B-Ta2O5, As interstitial, with the pure elements as reservoirs by rev-vdW-DF2 with HSE06 band edges (remark: a lower state may be missing; an unsure finite-size correction; not checked against measurements) -> formation energy with Fermi level in mid gap 0.91 eV, most stable charge with Fermi level in mid gap 5 e
4H-SiC (P63mc), P-F pair (P_{Si}–F_{C}), 4H polytype, charge 0, on the Si site with 4 C at 1.89 to 1.90 Å and the C site with 4 Si at 1.89 Å, atom: F with 2 Si at 1.62 to 1.95 Å, part of the defect by r2SCAN ΔSCF (remark: such values missed their lab check, which had only other elements) -> core-level F 1s binding-energy shift (relative to F on C's site at charge +1) -1.27 eV, initial-state part of the F 1s shift (relative to F on C's site at charge +1) -1.46 eV, final-state (screening) part of the F 1s shift (relative to F on C's site at charge +1) 0.19 eV
NH2 on Ir(111) in the presence of preadsorbed EtCp (1.9 ligands/nm²), 1.61 nm² cell by rev-vdW-DF2 (remark: this method missed its lab check on clean surfaces; the clean surface's cell may differ in width) -> change in adsorption energy from the clean surface (positive if weaker) 0.31 eV
amorphous Al2O3 surface with 7.2 OH groups per nm², band of the Al-O stretch of OH bonded to Al (the highest in wavenumber of 3 such; one mode per cell), 1.1 nm² cell by PBEsol (remark: such values missed their lab check in r2SCAN+rVV10; one small patch, and a learned potential made the glass) -> harmonic wavenumber 799 cm-1
monoclinic ZrO2 (P21/c), Cl incorporated on the O sublattice, charge 0, spin 1/2, on the O site with 3 Zr at a mean 2.09 Å, about C1 symmetry, nucleus: Zr with 7 O at 2.03 to 2.32 Å, 4.02 Å from the atom with the most spin by r2SCAN on HSE06 geometries (remark: hardly checked against measurements for such a metal; the orbital term is left out, and may be large; the isotropic part lacks core polarization; in a test radical the isotropic part was over 25% off the all-electron value) -> axial ⁹¹Zr hyperfine coupling b (A∥ = a + 2b) 0.94 MHz
the reaction CH3NCCH2* → CH3N* + CH2C* on Ru/Si-terminated CsCl-type RuSi(110) by r2SCAN+rVV10//rev-vdW-DF2 (remark: not checked against measurements) -> reaction energy (each species adsorbed separately) -0.51 eV
(101) surface of α-cristobalite SiO2 with a single-silanol density of 4.9 nm⁻², C atom (in C8H14HfNO; bonded to H, 2 C and Hf; one of 5 alike) of the adsorbed product of the step O-Hf(C5H5)(NMe2)2* + MeOH → O-Hf(C5H5)(NMe2)(OMe)* + HNMe2 (earlier: HfCp(NMe2)3 binds at O-H and loses NMe2 as HNMe2), coverage 0.61 per nm² by r2SCAN on r2SCAN+rVV10 geometries (remark: the product may have lower forms) -> Bader charge of C (ground state) -0.27 e, Bader charge of C (with the core hole, counting its charge) -1.28 e, adsorbate's gain of Bader electrons with the core hole (which overstates the charge transfer) 0.08, range of the initial-state C 1s shifts over the like atoms (highest less lowest) 0.13 eV
lutetium-doped wurtzite Al0.83Sc0.17N (8.33% of cation sites), stress-free, one quasi-random Al36Sc8Lu4N48 cell, uniform polarization reversal through the layered hexagonal structure by LDA (remark: not checked against measurements) -> switching barrier 99.3 meV per formula unit, energy of the reversed state relative to the start, with the dopants left in place 3.5 meV per formula unit, spontaneous polarization (half the charge switched along c) 115.9 μC/cm²
amorphous mixed oxide of indium, gallium and zinc in the atomic proportions 2:1:1, In atom (with a share of the trapped electrons; neighbours O at 2.09, 2.13, 2.18 and 2.41 Å; nearest metal In at 2.86 Å; 1.47 Å from the defect) at an O vacancy (charge 0; the missing O was bonded to 3 In and 1 Ga; nearest metals In at 1.5 Å, In at 1.9 Å, Ga at 2.4 Å, In at 2.8 Å and Zn at 3.2 Å) by LAK on r2SCAN geometries (remark: such values missed their lab check, which had only other elements; a learned potential made the glass; includes a lasting rearrangement of the glass) -> quadrupole coupling C_Q of ¹¹⁵In 255 MHz, field-gradient asymmetry η 0.08
manganese substituted on the Al sublattice at the symmetric (101)[010] tilt grain boundary in θ-CuAl2, 4.34 solute atoms per nm² by PBEsol + Landauer transport (remark: the same calculation in r2SCAN missed its lab check on pure metals' clean boundaries; a lower structure of the clean boundary exists; what a magnetic solute adds depends strongly on the functional; may not be converged) -> specific resistance added to the clean boundary's 0.312 fΩ m², specific resistance 0.949 fΩ m², mean electron reflection probability 49.0 %, Landauer conductance per area 0.5162 ×10¹⁵ S/m²
free-standing (100) slab of polar orthorhombic (Pca21) HfO2 with 8 cation layers, polar axis c, bare by PBEsol on r2SCAN+rVV10 geometries (remark: not checked against measurements) -> surface energy (mean of both faces) 1.64 J/m2, energy relative to the bulk monoclinic (P21/c) phase 382.8 meV per cation, energy of the crystal that it was cut from relative to the bulk monoclinic (P21/c) phase 60.0 meV per cation, magnitude of the difference between its faces' vacuum levels 0.00 eV
free-standing (111) slab of polar orthorhombic (Pca21) Hf0.5Zr0.5O2 with 5 cation layers, polar axis c, Hf and Zr in alternate planes, with 4 H2O taken up on each face and 1 × (H⁺ taken off on the positive face and H⁺ added on the negative face) per 45 Å² cell by r2SCAN+rVV10 (remark: not checked against measurements; some molecules are loosely bound and turn easily; sensitive to the arrangement of H; the k-mesh can miss a band edge) -> electron affinity (from the bulk band edge, polarization's positive face) 1.38 eV, electron affinity (from the bulk band edge, polarization's negative face) 0.70 eV
an interstitial O2 molecule in amorphous Ga-Zn oxide (Ga:Zn = 1:5), at a site beside a void where it rests at charge 0 as a triplet O2 molecule, with O bonded to Zn at 2.44 Å, and O bonded to Zn at 2.40 Å, Fermi level at the conduction band minimum, against O2 gas by HSE06 (relaxed in HSE06) (remark: a learned potential made the glass; not checked against measurements, and a related check on crystals missed; without dispersion; one site in one model) -> formation energy (charge 0) 1.25 eV, formation energy (charge -2) -0.74 eV
centrosymmetric orthorhombic (Pbcn) HfO2 with In dopants on 3.12% and Nb dopants on 3.12% of the metal sites, stress-free, one quasi-random Hf30InNbO64 cell by PBEsol (remark: not checked against measurements) -> shortest edge of the pseudocubic cell 4.902 Å, middle edge of the pseudocubic cell 5.199 Å, longest edge of the pseudocubic cell 5.719 Å
antiferrodistortive TiSrO3, Mg incorporated on the Ti sublattice, charge -1, spin 1/2, about C1 symmetry by DD-PBE0 on HSE06 geometries (remark: this charge is never the stable one; some of the distortion may be the host's own) -> net spin on all the Mg atoms 0.00 electrons, net spin on all the O atoms 1.06 electrons, net spin on all the Sr atoms -0.01 electrons, net spin on all the Ti atoms -0.06 electrons
monoclinic HfO2(010) between Mo(110) electrodes, Mo atom (bonded to 14 Mo at 2.67 to 3.19 Å; 4.4 Å into the electrode from the electrode's outer plane) in a stack by r²SCAN (remark: one small model of the interface) -> Bader charge of Mo (ground state) 0.00 e
Si(110) surface with its remaining dangling bonds terminated by H, reaction SiH3CH3(g) → SiH2CH3* + H* (dissociative adsorption) at two bonded surface atoms (bare Ge and bare Ge), 1.25 nm² cell by RPBE//r2SCAN+rVV10 (remark: not checked against measurements) -> adsorption energy before reaction (negative if bound) 0.18 eV, reaction energy (from the separated reactants to the product) -0.88 eV
the aqueous cleavage of the Si-O bond of Si(CH3)3-OSiH3 (a cluster model of a low-k organosilicate) by H2O2 (keeping its O-O bond), 3 further explicit waters, etchant at 1 mol/L, associative path by ωB97M-V/SMD//B3LYP-D4 (remark: this method missed its lab check) -> electronic energy of the reactant complex relative to the separated reactants -27.2 kJ/mol, electronic energy of the first transition state relative to the separated reactants (Si-O forms and 2 H transfers) 75.5 kJ/mol, electronic energy of the intermediate relative to the separated reactants (adduct) 73.9 kJ/mol, electronic energy of the second transition state relative to the separated reactants (Si-O breaks and 2 H transfers) 75.2 kJ/mol, electronic energy of the product complex relative to the separated reactants -6.7 kJ/mol
gas-phase bond fission of HfOBr2 yielding HfBr2 + O by ωB97M-V//ωB97X-D3(BJ) (remark: not checked against measurements; spin-contaminated) -> bond dissociation energy at 0 K 7.16 eV
Ta(NH2)Cl adsorbed on N-terminated ε-TaN(10-11) by r2SCAN+rVV10//rev-vdW-DF2 (remark: the same calculation in rev-vdW-DF2 missed its lab check) -> formation energy (against Ta(s), HCl(g), NH3(g) and H2(g)) -3.50 eV
rhombohedral GaInZnO4 (R3m), Li interstitial, ordered model, charge +1, no free-carrier scattering, 1e20 defects/cm³ by r2SCAN + T-matrix and Boltzmann transport (remark: this method missed its lab check on dopants that give free carriers; the defect's scattering is probably a little low; the real, disordered material conducts heat much less well) -> lattice thermal conductivity at 300 K (perpendicular to c) 23.3 W/(m K), lattice thermal conductivity at 300 K (along c) 18.3 W/(m K)
tetragonal Mo5Si3 (I4/mcm), Mo vacancy, site of multiplicity 16 and symmetry m.. by PBEsol + dilute-defect thermodynamics (remark: the same calculation in r2SCAN missed its lab check on diffusion in compounds) -> effective (Arrhenius) formation energy at 300 °C (stoichiometric crystal) 1.92 eV, effective (Arrhenius) formation energy at 300 °C (0.2 at.% excess Mo) 2.41 eV, effective (Arrhenius) formation energy at 300 °C (0.2 at.% excess Si) 1.40 eV
GaN, H-vacancy pair (H_{i}–V_{Ga}), charge +1, spin 3/2, about Cs symmetry, nucleus: Ga with 4 N at 1.93 to 1.95 Å, 1.94 Å from the atom with the most spin, mean of 2 alike by DD-PBE0 on HSE06 geometries (remark: a state with opposed spins is lower; the ground state is unsure) -> quadrupole coupling eQVzz/h of ⁶⁹Ga 12.7 MHz, net spin on the atom (in its Voronoi cell) -0.004 electrons
SnZr2C MAX phase, r2SCAN structure by PBEsol + Boltzmann transport with a constant mean free path (remark: the same calculation in r2SCAN missed its lab check) -> apparent carrier density from the size of the mean Hall coefficient at 295 K 3.35 ×10²² cm⁻³, Hall mobility at 295 K per nm of mean free path 1.24 cm²/(V s)